Calculated properties

With r²SCAN, we obtain for Ti₄GeC₂As [P-6m2] a Vzz(As) of -10.4 ×10²¹ V/m², an electric field gradient asymmetry η at the arsenic nucleus of 0.00, a size of the As NMR quadrupolar coupling CQ of 77.9 MHz and a max. NQR freq. (As) of 38.9 MHz. Calculations on Nb₃FeBi₆O₁₈ [P1] with r2SCAN+U yield a Vzz(Fe) of -4.04 ×10²¹ V/m² and an electric field gradient asymmetry η at the iron nucleus of 0.79. With r²SCAN, we obtain for BaPtGaAl2 [I4mm] a Vzz(Ba) of 6.76 ×10²¹ V/m², an electric field gradient asymmetry η at the barium nucleus of 0.00, a size of the Ba NMR quadrupolar coupling CQ of 38.6 MHz, a max. NQR freq. (Ba) of 19.3 MHz, a Vzz(Ga) of 1.31 ×10²¹ V/m² and an electric field gradient asymmetry η at the gallium nucleus of 0.00. Calculations on BiSnMg₂ [P4/mmm] with r2SCAN+rVV10 yield a Vzz(Bi) of -38.8 ×10²¹ V/m², an electric field gradient asymmetry η at the bismuth nucleus of 0.00, a size of the Bi NMR quadrupolar coupling CQ of 396 MHz and a max. NQR freq. (Bi) of 66.0 MHz. With r²SCAN, we obtain for Rh₃Hf₂Sc [P4/mmm] a Vzz(Sc) of -0.79 ×10²¹ V/m², an electric field gradient asymmetry η at the scandium nucleus of 0.00, a size of the Sc NMR quadrupolar coupling CQ of 4.23 MHz, a max. NQR freq. (Sc) of 0.906 MHz, a Vzz(Hf) of -1.33 ×10²¹ V/m² and an electric field gradient asymmetry η at the hafnium nucleus of 0.00. Calculations on NpRb₂O₄ [I4/mmm] with r2SCAN+U yield a Vzz(Rb) of -1.37 ×10²¹ V/m², an electric field gradient asymmetry η at the rubidium nucleus of 0.00, a size of the Rb NMR quadrupolar coupling CQ of 4.42 MHz and a max. NQR freq. (Rb) of 2.21 MHz. With r²SCAN, we obtain for Ru₂CoNb [P4/mmm] a Vzz(Nb) of -0.39 ×10²¹ V/m², an electric field gradient asymmetry η at the niobium nucleus of 0.06, a size of the Nb NMR quadrupolar coupling CQ of 2.99 MHz, a max. NQR freq. (Nb) of 0.498 MHz, a Vzz(Co) of 3.26 ×10²¹ V/m² and an electric field gradient asymmetry η at the cobalt nucleus of 0.24. With r2SCAN+U, we obtain for LiAc3Mn2O9 [P-3m1] a Vzz(Li) of 0.028 ×10²¹ V/m², an electric field gradient asymmetry η at the lithium nucleus of 0.00, a size of the Li NMR quadrupolar coupling CQ of 0.027 MHz, a max. NQR freq. (Li) of 0.013 MHz, a Vzz(Mn) of -0.35 ×10²¹ V/m² and an electric field gradient asymmetry η at the manganese nucleus of 0.00. Calculations on ZrBi₃Tl₃Te₈ [R-3m] with r2SCAN+rVV10 yield a Vzz(Tl) of -5.49 ×10²¹ V/m², an electric field gradient asymmetry η at the thallium nucleus of 0.52, a Vzz(Bi) of 7.79 ×10²¹ V/m², an electric field gradient asymmetry η at the bismuth nucleus of 0.77, a size of the Bi NMR quadrupolar coupling CQ of 79.5 MHz and a max. NQR freq. (Bi) of 12.6 MHz. With r²SCAN, we obtain for HfSc₂YAs₄ [P2/m] a Vzz(Y) of 0.59 ×10²¹ V/m², an electric field gradient asymmetry η at the yttrium nucleus of 0.01, a Vzz(Hf) of -2.64 ×10²¹ V/m², an electric field gradient asymmetry η at the hafnium nucleus of 0.89, a size of the Hf NMR quadrupolar coupling CQ of 215 MHz and a max. NQR freq. (Hf) of 42.2 MHz. Calculations on Al₂InLa₂ [P4/mbm] with r²SCAN yield a Vzz(La) of 5.41 ×10²¹ V/m², an electric field gradient asymmetry η at the lanthanum nucleus of 0.78, a size of the La NMR quadrupolar coupling CQ of 27.0 MHz, a max. NQR freq. (La) of 5.41 MHz, a Vzz(In) of -3.46 ×10²¹ V/m² and an electric field gradient asymmetry η at the indium nucleus of 0.00. With r2SCAN+rVV10, we obtain for InZnYTe₃ [Cmcm] a Vzz(In) of -2.21 ×10²¹ V/m², an electric field gradient asymmetry η at the indium nucleus of 0.00, a size of the In NMR quadrupolar coupling CQ of 41.3 MHz and a max. NQR freq. (In) of 6.89 MHz. Calculations on Al₁₀Mn₂Y [Cmcm] with r²SCAN yield a Vzz(Y) of 0.71 ×10²¹ V/m², an electric field gradient asymmetry η at the yttrium nucleus of 0.69, a Vzz(Mn) of -1.14 ×10²¹ V/m², an electric field gradient asymmetry η at the manganese nucleus of 0.78, a size of the Mn NMR quadrupolar coupling CQ of 9.11 MHz and a max. NQR freq. (Mn) of 2.50 MHz. With r²SCAN, we obtain for Al₄PdRuY₂ [Amm2] a Vzz(Ru) of 5.61 ×10²¹ V/m², an electric field gradient asymmetry η at the ruthenium nucleus of 0.29, a size of the Ru NMR quadrupolar coupling CQ of 62.4 MHz, a max. NQR freq. (Ru) of 18.4 MHz, a Vzz(Pd) of -4.43 ×10²¹ V/m² and an electric field gradient asymmetry η at the palladium nucleus of 0.72. With r²SCAN, we obtain for LaZrS3 [Pnma] a Vzz(La) of -4.76 ×10²¹ V/m², an electric field gradient asymmetry η at the lanthanum nucleus of 0.50, a size of the La NMR quadrupolar coupling CQ of 23.7 MHz, a max. NQR freq. (La) of 4.95 MHz, a Vzz(Zr) of -4.95 ×10²¹ V/m² and an electric field gradient asymmetry η at the zirconium nucleus of 0.16. With r²SCAN, we obtain for NbTa₇ [I4/mmm] a Vzz(Nb) of 0.04 ×10²¹ V/m². With r2SCAN+U, we obtain for PtFeSbO₆ [P-31c] a Vzz(Fe) of -0.24 ×10²¹ V/m², an electric field gradient asymmetry η at the iron nucleus of 0.00, a Vzz(Sb) of 5.93 ×10²¹ V/m², an electric field gradient asymmetry η at the antimony nucleus of 0.00, a size of the Sb NMR quadrupolar coupling CQ of 77.9 MHz and a max. NQR freq. (Sb) of 23.4 MHz. With r2SCAN+U, we obtain for RbCuFeP₂O₈ [P2₁/c] a Vzz(Rb) of 6.15 ×10²¹ V/m², an electric field gradient asymmetry η at the rubidium nucleus of 0.86, a size of the Rb NMR quadrupolar coupling CQ of 19.8 MHz, a max. NQR freq. (Rb) of 11.1 MHz, a Vzz(Cu) of -17.6 ×10²¹ V/m² and an electric field gradient asymmetry η at the copper nucleus of 0.65. Calculations on AgCo(SeO4)2 [C2/m] with r2SCAN+U yield a Vzz(Se) of -0.47 ×10²¹ V/m² and an electric field gradient asymmetry η at the selenium nucleus of 0.22. With r²SCAN, we obtain for ZrNF [R-3m] a Vzz(Zr) of 3.29 ×10²¹ V/m², an electric field gradient asymmetry η at the zirconium nucleus of 0.00, a size of the Zr NMR quadrupolar coupling CQ of 14.0 MHz, a max. NQR freq. (Zr) of 4.20 MHz, a Vzz(N) of -0.33 ×10²¹ V/m² and an electric field gradient asymmetry η at the nitrogen nucleus of 0.00. Calculations on Y₃Se₄O₁₂F [P6₃] with r²SCAN yield a Vzz(Y) of 6.03 ×10²¹ V/m², an electric field gradient asymmetry η at the yttrium nucleus of 0.39, a Vzz(F) of -3.68 ×10²¹ V/m² and an electric field gradient asymmetry η at the fluorine nucleus of 0.00. With r2SCAN+rVV10, we obtain for C4H9NOS2 [P-1] a Vzz(O) of 22.3 ×10²¹ V/m², an electric field gradient asymmetry η at the oxygen nucleus of 0.85, a size of the O NMR quadrupolar coupling CQ of 13.8 MHz, a max. NQR freq. (O) of 3.74 MHz, a Vzz(N) of -13.0 ×10²¹ V/m² and an electric field gradient asymmetry η at the nitrogen nucleus of 0.69. With r²SCAN, we obtain for Li2CaSi [Pmmn] a Vzz(Li) of 0.26 ×10²¹ V/m², an electric field gradient asymmetry η at the lithium nucleus of 0.22, a size of the Li NMR quadrupolar coupling CQ of 0.251 MHz, a max. NQR freq. (Li) of 0.127 MHz, a Vzz(Ca) of -1.37 ×10²¹ V/m² and an electric field gradient asymmetry η at the calcium nucleus of 0.35. With r²SCAN, we obtain for AlCuV₄C₂ [P-6m2] a Vzz(Cu) of -4.32 ×10²¹ V/m², an electric field gradient asymmetry η at the copper nucleus of 0.00, a size of the Cu NMR quadrupolar coupling CQ of 23.0 MHz, a max. NQR freq. (Cu) of 11.5 MHz, a Vzz(Al) of -3.55 ×10²¹ V/m² and an electric field gradient asymmetry η at the aluminum nucleus of 0.00.